Calculated properties

amorphous InGaZnO4 of low density (5.24 g/cm³), In atom (with a share of the trapped electrons; neighbours O at 2.16, 2.21, 2.29 and 2.62 Å; nearest metal Zn at 3.09 Å; 3.19 Å from the defect) at an O vacancy holding one H (charge -1; as H on metal; the missing O was bonded to 1 In, 1 Ga and 1 Zn; nearest metals Ga at 1.7 Å, Zn at 1.9 Å, Zn at 2.9 Å, In at 3.2 Å and In at 3.6 Å) | r2SCAN (remark: not checked against measurements; a learned potential made the glass; it may ionize in a larger cell; metals trap two of the electrons, and in HSE06 such forms are almost never as stable as charge +1; without the cell's charged background, about 0.2 eV higher per unit of positive charge; with the core hole its sign may differ) | initial-state In 1s binding-energy shift (relative to its element's mean in the defect-free film): -0.18 eV | initial-state In 1s binding-energy shift (relative to the same atom without the defect): -0.26 eV
amorphous indium gallium zinc oxide with an atomic ratio of In:Ga:Zn = 2:1:1, In atom (neighbours O at 2.05, 2.13, 2.19, 2.24 and 2.36 Å; H at 1.91 Å; nearest metal Ga at 3.06 Å; 1.91 Å from the defect) at an O vacancy holding two H (charge 0; as two H on metals; the missing O was bonded to 3 In and 1 Zn; nearest metals In at 2.0 Å, In at 2.2 Å, In at 2.3 Å, Zn at 3.1 Å and Ga at 3.6 Å) | r2SCAN (remark: not checked against measurements; a learned potential made the glass; with the core hole its sign may differ) | initial-state In 1s binding-energy shift (relative to its element's mean in the defect-free film): 0.41 eV | initial-state In 1s binding-energy shift (relative to the same atom without the defect): 0.45 eV